Relaxed structures from a DFT study of these cases:
- C on O's site with added H near the interface of amorphous HfO2 on amorphous In3GaZn2O8
- C on O's site near the interface of amorphous HfO2 on amorphous In3GaZn2O8

They can include metastable forms and reference structures, such as a clean host or a free molecule. Learned potentials proposed many of the starting structures, and made any amorphous part.

A periodic cell (CGa10HHf40In30O159Zn20, charge -1), relaxed in r2SCAN:
261
Lattice="11 0 0 0 11 0 0 0 26.6804" pbc="T T T"
In 1.721 9.261 0.248
O 4.332 5.757 0.323
O 5.067 0.015 0.508
Ga 0.832 4.093 0.74
O 3.464 8.268 0.729
O 10.503 5.403 0.902
In 9.617 1.842 0.952
Zn 5.083 1.879 1.082
O 0.396 7.796 1.116
O 7.008 5.301 1.423
Zn 6.901 7.391 1.418
O 7.417 9.668 1.477
O 8.846 7.343 1.573
In 9.612 9.389 1.789
O 0.587 2.621 1.908
O 0.703 10.221 1.89
In 1.884 0.962 1.986
O 1.941 5.058 1.975
In 4.871 9.508 1.951
In 3.663 6.51 2.117
Zn 7.229 0.422 2.3
In 8.886 5.262 2.34
O 3.58 2.163 2.412
Ga 0.733 6.464 2.392
O 9.241 0.407 2.474
O 6.434 2.274 2.525
Zn 5.94 4.116 2.46
O 9.148 3.196 2.761
O 5.391 7.609 2.754
O 3.138 10.418 2.922
Zn 3.042 3.802 3.287
O 2.112 7.346 3.284
O 4.613 5.021 3.462
O 5.794 10.705 3.536
O 10.511 5.926 3.652
In 1.54 9.257 3.685
Zn 4.259 0.858 3.828
O 10.271 9.085 3.875
Zn 7.761 2.448 3.993
In 0.022 3.38 3.978
O 0.72 1.262 4.236
O 7.896 5.602 4.24
In 9.959 0.126 4.505
In 5.799 6.575 4.664
In 9.257 7.368 4.673
O 1.881 3.961 4.782
O 7.309 8.101 4.819
O 8.022 0.693 4.945
In 6.663 9.939 5.315
O 3.538 1.348 5.49
O 9.822 3.666 5.624
O 3.862 6.922 5.626
O 7.081 3.091 5.714
O 1.878 9.325 5.732
Ga 8.106 4.653 5.878
In 1.581 1.099 6.205
In 2.665 5.267 6.218
O 4.769 9.715 6.3
O 6.355 5.539 6.385
O 10.69 0.01 6.487
O 9.928 7.913 6.548
Ga 3.384 8.475 6.492
Ga 4.299 0.411 6.91
Zn 5.536 3.58 6.914
In 7.653 1.391 6.995
Zn 0.362 9.133 6.969
O 7.49 10.313 7.195
O 5.599 1.56 7.438
O 3.879 4.277 7.526
O 8.866 5.298 7.458
O 1.071 5.545 7.463
In 10.657 3.975 7.631
O 2.772 0.262 7.892
O 0.919 2.24 7.872
O 9.145 2.309 8.05
Ga 9.181 7.043 7.954
Zn 6.386 6.071 8.209
O 2.888 8.072 8.213
In 10.384 0.55 8.53
O 6.379 4.066 8.798
O 7.579 7.555 8.762
O 0.566 9.741 8.819
Zn 1.56 6.706 8.995
In 7.077 9.677 9.124
Zn 2.212 1.868 9.297
O 10.474 7.016 9.273
Zn 5.483 1.278 9.486
In 2.717 9.723 9.541
O 7.363 1.085 9.638
In 4.355 4.454 9.604
O 5.02 10.333 9.62
In 8.107 3.37 9.671
O 10.153 4.246 9.741
O 9.13 9.99 9.703
O 4.039 2.425 9.844
O 5.352 6.41 9.885
Ga 10.586 8.787 10.231
O 2.715 5.664 10.283
O 10.568 1.157 10.466
O 2.397 0.415 10.72
O 1.403 8.039 10.665
Ga 9.88 5.893 10.764
O 8.092 5.233 11.104
In 7.089 7.052 11.063
In 8.648 0.531 11.219
O 1.754 2.975 11.155
O 6.733 9.103 11.242
In 3.895 7.106 11.274
O 9.232 7.638 11.335
In 10.709 3.02 11.496
O 8.628 2.653 11.597
O 3.636 9.095 11.649
Ga 5.212 10.133 11.624
Zn 0.858 0.362 11.855
In 3.571 1.93 11.901
O 10.881 9.678 12.048
O 5.469 0.963 12.123
O 4.142 4.092 12.073
In 2.117 4.769 12.17
O 10.944 5.212 12.157
O 5.539 6.652 12.646
Zn 7.97 4.069 12.763
In 1.376 8.319 12.757
O 10.87 1.537 13.087
In 9.19 8.797 13.095
O 8.332 10.764 13.094
O 2.648 6.609 13.178
Ga 5.286 4.858 13.307
O 2.606 0.991 13.55
O 5.286 10.051 13.682
C 6.46 3.379 13.842
O 10.743 7.465 13.845
O 1.266 3.914 13.986
Zn 5.912 8.19 13.955
O 7.75 7.761 14.079
Hf 6.26 0.898 14.196
Zn 3.409 10.352 14.291
O 9.15 4.614 14.366
Hf 10.947 5.545 14.354
Zn 9.674 0.7 14.476
H 7.234 3.651 14.576
O 2.228 8.759 14.648
Hf 1.13 1.999 14.7
O 4.328 5.281 14.969
O 7.961 0.854 15.304
Hf 3.154 6.982 15.306
O 0.378 10.922 15.331
O 4.905 1.904 15.372
Zn 8.229 6.666 15.524
O 10.371 2.465 15.6
O 4.886 8.029 15.624
O 1.479 5.935 15.806
Hf 5.581 3.892 15.944
O 9.965 5.937 16.232
O 2.329 2.217 16.322
O 3.083 10.581 16.251
O 5.933 10.834 16.271
Hf 9.2 3.858 16.427
O 6.827 5.48 16.362
Hf 1.274 9.718 16.62
O 7.306 2.921 16.667
Hf 4.204 0.996 17.023
O 7.61 7.957 17.029
Hf 5.802 8.973 17.169
Hf 7.678 0.97 17.291
O 2.475 7.836 17.293
O 10.754 8.297 17.35
O 4.338 3.578 17.498
O 0.133 4.132 17.574
Hf 0.612 6.408 17.618
O 9.384 10.724 17.616
Hf 2.061 3.332 17.92
O 9.249 2.131 18.2
O 8.624 4.728 18.204
Hf 7.051 6.052 18.317
Hf 8.994 8.843 18.319
O 5.884 1.31 18.402
O 5.257 7.455 18.419
O 1.233 10.7 18.422
O 4.428 10.006 18.485
O 7.176 10.019 18.576
O 3.323 1.856 18.749
O 2.122 5.241 18.729
Hf 10.45 0.609 19.171
O 0.884 2.176 19.155
O 5.96 4.848 19.328
Hf 3.537 8.195 19.311
Hf 10.037 3.714 19.407
Hf 5.184 3.044 19.477
O 10.642 5.91 19.503
O 8.304 7.23 19.487
O 1.433 7.768 19.75
O 9.975 9.529 19.971
Hf 5.88 10.749 20.058
Hf 2.442 0.703 20.15
O 6.778 2.495 20.547
Hf 1.483 5.824 20.625
O 3.585 6.648 20.645
O 9.776 1.974 20.675
O 8.686 4.527 20.72
O 2.671 9.737 20.731
O 4.479 1.073 20.786
O 5.043 9.092 20.895
O 0.574 0.217 20.999
O 4.209 3.733 21.136
O 0.44 4.029 21.052
Hf 9.26 6.373 21.112
Hf 0.65 9.105 21.182
O 7.29 10.715 21.434
O 2.248 1.951 21.766
O 0.055 7.013 21.888
Hf 7.482 3.526 22.01
Hf 0.247 2.18 22.07
O 8.003 7.637 22.097
Hf 4.357 5.54 22.193
O 6.372 5.235 22.374
O 2.233 5.67 22.526
Hf 3.871 9.155 22.57
Hf 4.123 2.18 22.657
Hf 8.171 9.55 22.676
O 1.926 8.594 22.819
O 10.186 9.427 22.797
O 4.154 0.046 23.128
O 8.818 5.367 23.082
O 6.168 2.398 23.276
O 8.902 2.616 23.273
O 4.768 7.396 23.269
O 4.016 4.095 23.618
O 0.574 0.693 23.724
O 0.418 3.274 23.817
Hf 7.239 6.604 23.797
Hf 1.329 6.893 23.816
O 7.243 8.665 24.276
O 8.594 10.932 24.268
Hf 9.714 4.224 24.541
O 3.206 1.867 24.569
Hf 7.51 1.722 24.675
Hf 10.49 10.266 24.689
O 6.117 0.207 24.917
O 10.911 5.928 24.895
O 3.711 9.215 24.871
O 5.742 5.815 24.998
O 2.781 6.328 25.052
O 0.564 8.52 25.237
Hf 4.109 0.135 25.259
Hf 1.157 1.912 25.259
O 8.032 3.527 25.483
O 8.387 6.286 25.49
Hf 3.852 4.329 25.589
Hf 4.466 7.4 25.591
Hf 7.263 9.913 26.084
O 10.831 0.581 26.202
O 10.586 3.136 26.2
O 9.271 9.162 26.217
O 2.156 3.53 26.27
Zn 6.747 4.703 26.298
Hf 10.015 7.127 26.349
O 5.285 3.164 26.358
O 2.374 0.329 26.507
O 7.912 0.984 26.644
O 6.022 8.309 26.571

A periodic cell (CGa10HHf40In30O159Zn20, charge +3), relaxed in r2SCAN:
261
Lattice="11 0 0 0 11 0 0 0 26.6804" pbc="T T T"
O 4.328 5.774 0.336
In 1.706 9.292 0.299
O 5.076 0.01 0.516
O 3.467 8.296 0.735
Ga 0.828 4.11 0.756
O 10.488 5.413 0.896
In 9.626 1.85 0.977
Zn 5.072 1.886 1.086
O 0.389 7.813 1.141
O 6.989 5.328 1.44
Zn 6.898 7.426 1.437
O 7.399 9.673 1.495
O 8.847 7.368 1.6
In 9.621 9.403 1.821
O 0.579 2.638 1.923
In 1.87 0.978 2.046
O 1.934 5.078 1.989
In 4.845 9.537 1.995
O 0.709 10.23 1.95
In 3.659 6.527 2.131
Zn 7.225 0.416 2.332
In 8.878 5.281 2.338
O 3.574 2.179 2.426
Ga 0.734 6.487 2.419
O 9.242 0.414 2.49
O 6.42 2.277 2.513
Zn 5.929 4.125 2.47
O 9.145 3.215 2.763
O 5.38 7.636 2.775
O 3.13 10.436 2.985
Zn 3.024 3.821 3.294
O 2.121 7.355 3.317
O 4.6 5.038 3.478
O 5.778 10.724 3.573
O 10.516 5.915 3.668
Zn 4.259 0.907 3.845
In 1.562 9.258 3.774
Zn 7.763 2.441 3.948
O 10.284 9.094 3.924
In 10.995 3.423 3.984
O 7.909 5.627 4.247
O 0.714 1.296 4.274
In 9.978 0.136 4.53
In 5.775 6.579 4.665
In 9.25 7.378 4.684
O 1.865 3.928 4.809
O 8.024 0.676 4.914
O 7.288 8.084 4.909
In 6.632 9.932 5.325
O 3.537 1.369 5.52
O 7.061 3.086 5.657
O 9.804 3.655 5.659
O 3.865 6.903 5.751
O 1.88 9.251 5.844
Ga 8.101 4.643 5.853
In 1.567 1.223 6.242
In 2.624 5.253 6.22
O 6.324 5.473 6.341
O 4.769 9.701 6.418
O 10.702 0.063 6.55
O 9.924 7.91 6.577
Ga 3.387 8.447 6.623
Zn 5.5 3.565 6.832
Ga 4.292 0.429 6.925
In 7.667 1.427 6.893
Zn 0.307 9.188 6.998
O 7.487 10.366 7.193
O 5.622 1.568 7.459
O 3.822 4.173 7.487
O 8.813 5.274 7.492
O 1.04 5.502 7.505
In 10.586 3.972 7.679
O 2.757 0.361 7.918
O 0.856 2.269 7.974
Ga 9.176 7.02 7.955
O 9.086 2.291 8.074
Zn 6.39 6.058 8.118
O 2.928 8.074 8.416
In 10.366 0.603 8.607
O 7.557 7.537 8.739
O 6.355 4.088 8.797
O 0.536 9.749 8.913
Zn 1.456 6.654 9.018
In 6.998 9.613 9.02
O 10.433 6.969 9.308
Zn 2.171 2.014 9.382
Zn 5.465 1.323 9.454
In 4.348 4.446 9.51
In 2.664 9.898 9.508
O 9.066 9.986 9.641
O 5.01 10.395 9.604
In 8.055 3.36 9.668
O 5.295 6.44 9.728
O 7.306 1.326 9.938
O 10.003 4.196 9.891
O 4.029 2.453 9.957
O 2.707 5.575 10.278
Ga 10.547 8.745 10.262
O 10.311 1.273 10.597
O 2.254 0.501 10.751
Ga 9.8 5.897 10.848
In 3.728 7.307 10.811
O 1.343 7.885 10.793
In 6.962 7.074 10.956
O 6.694 9.12 11.148
In 8.557 0.291 11.224
O 1.689 2.987 11.229
O 7.997 5.33 11.294
O 9.189 7.679 11.314
O 3.528 9.189 11.566
Ga 5.163 10.114 11.593
In 10.667 3.087 11.728
Zn 0.718 0.38 11.868
O 8.411 2.835 11.864
In 3.522 1.895 11.986
H 6.399 2.902 12.08
O 10.793 9.672 12.059
In 2.181 4.766 12.196
O 10.931 5.242 12.202
O 5.367 0.855 12.306
O 4.151 3.978 12.347
O 5.14 6.785 12.47
C 7.355 2.682 12.554
In 1.289 8.278 12.839
In 9.1 8.724 13.11
O 8.098 10.61 13.107
O 10.771 1.503 13.191
Ga 5.285 5.058 13.322
Zn 7.714 5.202 13.34
O 2.192 6.41 13.534
O 2.579 0.912 13.616
O 7.398 2.198 13.703
O 5.25 9.801 13.659
O 7.666 7.405 13.907
Zn 5.794 7.957 13.924
O 1.199 3.807 13.966
O 10.62 7.512 13.988
Hf 6.364 0.419 14.289
Zn 3.382 10.242 14.272
O 9.252 4.631 14.371
Hf 0.104 5.561 14.396
Zn 9.669 0.762 14.692
Hf 1.166 1.939 14.743
O 2.207 8.7 14.712
O 4.402 5.208 15.118
O 5.138 2.047 15.395
Hf 3.088 6.873 15.416
O 0.395 10.933 15.409
O 8.043 0.265 15.514
Zn 8.493 6.859 15.547
O 10.401 2.439 15.718
O 4.868 7.899 15.655
Hf 5.798 3.945 16.018
O 1.535 5.693 16.019
O 7.18 5.41 16.187
O 3.025 10.627 16.233
O 5.729 10.702 16.16
O 2.497 2.401 16.271
O 10.053 5.965 16.29
O 7.494 2.775 16.39
Hf 9.202 3.912 16.398
Hf 1.256 9.687 16.66
Hf 4.204 1.016 16.886
O 7.582 7.839 17.04
Hf 5.732 8.891 17.173
O 2.435 7.784 17.31
Hf 7.769 0.927 17.372
O 10.724 8.288 17.397
O 10.965 4.099 17.691
Hf 0.608 6.43 17.724
O 9.428 10.659 17.743
Hf 1.812 3.337 17.902
O 5.529 4.31 18.002
Hf 7.018 6.025 18.153
O 5.9 1.282 18.312
O 9.193 2.043 18.337
O 8.466 4.625 18.25
O 5.275 7.31 18.428
Hf 8.977 8.79 18.392
O 4.415 9.892 18.467
O 7.143 9.96 18.493
O 1.272 10.661 18.455
O 3.42 2.063 18.603
O 2.123 5.128 18.768
O 0.902 2.069 19.14
Hf 10.446 0.545 19.279
Hf 3.528 8.129 19.396
Hf 9.908 3.671 19.501
O 10.611 5.919 19.526
O 8.195 7.133 19.454
Hf 5.218 2.906 19.552
O 1.462 7.716 19.763
Hf 2.474 0.71 20.045
O 9.961 9.428 20.041
Hf 5.856 10.611 20.025
O 6.89 2.761 20.465
O 4.553 1.091 20.662
Hf 1.463 5.763 20.684
O 3.594 6.557 20.66
O 2.705 9.743 20.714
O 9.816 1.929 20.757
O 8.664 4.583 20.77
O 5.038 9.004 20.893
O 0.645 0.183 21.007
O 0.432 3.986 21.023
O 4.349 3.793 21.126
Hf 9.236 6.425 21.143
Hf 0.686 9.082 21.228
O 7.313 10.71 21.322
O 2.314 1.958 21.666
O 0.06 7.003 21.905
Hf 0.32 2.151 22.114
Hf 7.479 3.64 22.136
O 8.012 7.696 22.101
O 6.356 5.336 22.347
Hf 4.332 5.579 22.315
O 2.199 5.653 22.562
Hf 3.875 9.183 22.619
Hf 4.137 2.186 22.684
Hf 8.2 9.616 22.663
O 1.949 8.589 22.825
O 10.212 9.443 22.807
O 4.204 0.081 23.092
O 8.764 5.378 23.108
O 6.178 2.412 23.233
O 8.897 2.662 23.31
O 4.779 7.436 23.288
O 3.999 4.066 23.634
O 0.608 0.697 23.738
O 0.443 3.275 23.819
Hf 7.217 6.688 23.833
Hf 1.31 6.906 23.866
O 7.252 8.743 24.249
O 8.617 10.989 24.242
O 3.204 1.854 24.553
Hf 9.732 4.218 24.565
Hf 7.513 1.744 24.714
Hf 10.491 10.278 24.718
O 6.12 0.243 24.927
O 10.884 5.943 24.905
O 3.723 9.243 24.854
O 5.712 5.818 24.979
O 2.789 6.332 25.042
Hf 4.118 0.151 25.285
Hf 1.173 1.909 25.299
O 0.573 8.531 25.255
O 8.024 3.569 25.495
O 8.35 6.37 25.509
Hf 3.857 4.338 25.622
Hf 4.455 7.425 25.63
Hf 7.26 9.937 26.106
O 10.849 0.579 26.225
O 10.588 3.134 26.202
O 9.268 9.194 26.229
O 5.289 3.159 26.347
O 2.16 3.536 26.29
Zn 6.747 4.748 26.31
Hf 10 7.149 26.376
O 2.389 0.35 26.532
O 6.051 8.298 26.537
O 7.932 0.998 26.644

A periodic cell (CGa10HHf40In30O159Zn20, charge +4, net moment 1 μB), relaxed in r2SCAN:
261
Lattice="11 0 0 0 11 0 0 0 26.6804" pbc="T T T"
O 4.325 5.767 0.344
In 1.708 9.286 0.307
O 5.079 0.001 0.522
O 3.466 8.286 0.743
Ga 0.827 4.104 0.761
O 10.49 5.407 0.899
In 9.626 1.843 0.977
Zn 5.064 1.879 1.083
O 0.393 7.803 1.146
O 6.98 5.322 1.442
Zn 6.899 7.422 1.444
O 7.406 9.661 1.499
O 8.849 7.359 1.607
In 9.626 9.396 1.825
O 0.571 2.633 1.923
O 1.93 5.061 2.008
In 4.84 9.525 1.998
O 0.711 10.219 1.961
In 1.861 0.971 2.056
In 3.656 6.515 2.14
Zn 7.225 0.408 2.321
In 8.871 5.272 2.33
O 3.564 2.177 2.419
Ga 0.733 6.478 2.424
O 9.243 0.407 2.489
O 6.402 2.263 2.52
Zn 5.919 4.115 2.467
O 9.134 3.208 2.758
O 5.379 7.625 2.784
O 3.13 10.43 2.994
Zn 3.014 3.807 3.308
O 2.121 7.338 3.331
O 4.593 5.023 3.488
O 5.781 10.711 3.57
O 10.515 5.892 3.671
Zn 4.275 0.911 3.822
In 1.572 9.245 3.784
Zn 7.759 2.423 3.936
O 10.29 9.084 3.932
In 10.983 3.432 3.968
O 7.903 5.618 4.241
O 0.708 1.303 4.261
In 9.985 0.13 4.524
In 5.777 6.56 4.662
In 9.252 7.367 4.679
O 1.857 3.883 4.841
O 8.027 0.659 4.905
O 7.287 8.059 4.935
In 6.633 9.913 5.314
O 3.54 1.387 5.49
O 7.058 3.067 5.647
O 9.798 3.654 5.653
Ga 8.094 4.628 5.838
O 3.877 6.879 5.779
O 1.894 9.203 5.859
In 1.566 1.307 6.216
In 2.622 5.239 6.219
O 6.314 5.441 6.337
O 4.769 9.698 6.421
O 10.728 0.075 6.541
O 9.925 7.913 6.572
Ga 3.407 8.428 6.634
Zn 5.486 3.545 6.801
Ga 4.279 0.432 6.884
In 7.66 1.407 6.873
Zn 0.307 9.195 6.977
O 7.499 10.348 7.178
O 5.614 1.553 7.445
O 3.813 4.143 7.484
O 8.797 5.282 7.481
O 1.031 5.502 7.5
In 10.565 3.981 7.662
O 2.75 0.406 7.891
Ga 9.159 7.032 7.939
O 0.844 2.295 7.976
O 9.091 2.272 8.047
Zn 6.422 6.033 8.106
O 2.973 8.074 8.459
In 10.375 0.591 8.594
O 7.545 7.551 8.738
O 6.366 4.064 8.807
O 0.551 9.739 8.903
Zn 1.414 6.63 9.017
In 6.999 9.658 9.017
O 10.398 6.955 9.309
Zn 5.43 1.302 9.431
Zn 2.164 2.043 9.371
In 4.362 4.434 9.494
In 2.666 9.953 9.463
In 8.043 3.263 9.632
O 9.089 9.964 9.646
O 4.959 10.375 9.612
O 5.317 6.418 9.719
O 7.294 1.203 9.843
O 9.941 4.188 9.906
O 4.025 2.451 9.962
O 2.723 5.572 10.249
Ga 10.553 8.736 10.252
O 10.287 1.272 10.586
In 3.712 7.364 10.631
O 2.243 0.509 10.748
Ga 9.781 5.89 10.845
O 1.321 7.836 10.768
In 6.973 7.109 10.916
O 6.696 9.157 11.142
In 8.538 0.273 11.22
O 1.675 2.991 11.214
O 9.173 7.671 11.33
O 7.961 5.341 11.366
O 3.512 9.155 11.593
Ga 5.142 10.115 11.599
In 10.643 3.077 11.719
O 8.313 2.719 11.831
Zn 0.703 0.382 11.858
In 3.513 1.888 11.976
H 6.346 3.155 12.054
In 2.153 4.783 12.146
O 10.824 9.655 12.051
O 10.918 5.229 12.194
O 5.379 0.871 12.281
O 4.157 3.991 12.316
C 7.252 2.766 12.526
O 5.223 6.817 12.469
In 1.347 8.266 12.805
In 9.149 8.741 13.12
O 8.12 10.631 13.125
O 10.773 1.515 13.183
Ga 5.116 5.162 13.317
Zn 7.902 5.417 13.313
O 2.229 6.392 13.527
O 2.59 0.92 13.615
O 7.221 2.362 13.706
O 5.26 9.834 13.66
O 7.705 7.41 13.941
Zn 5.83 8.007 13.935
O 1.227 3.809 13.954
O 10.657 7.499 13.966
Hf 6.361 0.463 14.298
Zn 3.384 10.254 14.282
O 9.273 4.614 14.366
Hf 0.142 5.556 14.402
Zn 9.685 0.761 14.694
Hf 1.179 1.948 14.743
O 2.224 8.694 14.694
O 4.46 5.204 15.091
O 5.125 2.038 15.436
Hf 3.086 6.921 15.43
O 0.396 10.931 15.397
O 8.039 0.323 15.504
Zn 8.527 6.882 15.603
O 10.414 2.445 15.712
O 4.887 7.898 15.652
O 1.563 5.695 16.019
Hf 5.813 3.91 16.087
O 7.175 5.398 16.151
O 3.018 10.613 16.233
O 5.737 10.699 16.155
O 2.493 2.392 16.283
O 10.081 5.958 16.277
O 7.499 2.78 16.408
Hf 9.216 3.912 16.401
Hf 1.241 9.697 16.68
Hf 4.198 0.988 16.918
O 7.584 7.837 17.05
Hf 5.732 8.901 17.186
O 2.425 7.802 17.292
Hf 7.774 0.926 17.387
O 10.715 8.283 17.401
O 10.973 4.102 17.692
Hf 0.623 6.429 17.735
O 9.428 10.661 17.746
Hf 1.816 3.333 17.915
O 5.533 4.317 18.027
O 8.474 4.646 18.233
Hf 7.027 6.04 18.157
O 5.905 1.282 18.321
O 9.197 2.053 18.334
O 5.274 7.316 18.429
Hf 8.982 8.794 18.415
O 4.416 9.911 18.461
O 7.143 9.959 18.497
O 1.265 10.669 18.457
O 3.422 2.059 18.616
O 2.128 5.132 18.769
O 0.902 2.074 19.151
Hf 10.445 0.554 19.29
Hf 3.54 8.138 19.427
Hf 9.911 3.681 19.508
O 10.612 5.924 19.525
O 8.189 7.135 19.461
Hf 5.216 2.899 19.581
O 1.472 7.718 19.759
O 9.964 9.435 20.049
Hf 5.86 10.617 20.039
Hf 2.47 0.718 20.069
O 6.893 2.743 20.476
O 4.553 1.092 20.675
Hf 1.468 5.766 20.694
O 3.602 6.56 20.671
O 2.703 9.749 20.722
O 9.812 1.938 20.758
O 8.643 4.588 20.752
O 5.032 9.006 20.889
O 0.64 0.186 21.015
O 0.425 3.994 21.027
O 4.347 3.795 21.138
Hf 9.238 6.419 21.159
Hf 0.689 9.083 21.24
O 7.317 10.703 21.327
O 2.31 1.964 21.681
O 0.067 7.004 21.903
Hf 0.311 2.154 22.131
Hf 7.489 3.633 22.143
O 8.014 7.691 22.105
Hf 4.338 5.58 22.333
O 6.36 5.326 22.36
O 2.202 5.652 22.566
Hf 3.877 9.181 22.637
Hf 4.138 2.186 22.703
Hf 8.204 9.61 22.674
O 1.952 8.588 22.831
O 10.216 9.437 22.812
O 4.203 0.08 23.101
O 8.776 5.372 23.099
O 6.183 2.407 23.235
O 8.91 2.656 23.311
O 4.789 7.437 23.291
O 4.002 4.064 23.645
O 0.604 0.699 23.743
O 0.45 3.279 23.827
Hf 7.221 6.68 23.841
Hf 1.315 6.903 23.876
O 8.621 10.983 24.248
O 7.258 8.734 24.257
O 3.208 1.852 24.566
Hf 9.734 4.218 24.575
Hf 7.516 1.735 24.718
Hf 10.495 10.273 24.727
O 6.122 0.236 24.931
O 10.89 5.939 24.91
O 3.726 9.238 24.859
O 5.713 5.817 24.986
O 2.796 6.327 25.044
Hf 4.12 0.146 25.296
Hf 1.174 1.905 25.308
O 0.578 8.526 25.261
O 8.021 3.563 25.49
O 8.36 6.349 25.508
Hf 3.854 4.332 25.633
Hf 4.458 7.419 25.641
Hf 7.263 9.929 26.111
O 10.852 0.572 26.233
O 10.586 3.127 26.203
O 9.272 9.186 26.232
O 2.158 3.532 26.297
Zn 6.745 4.737 26.313
O 5.289 3.155 26.352
Hf 10.004 7.144 26.38
O 2.39 0.343 26.539
O 6.053 8.292 26.545
O 7.93 0.991 26.649
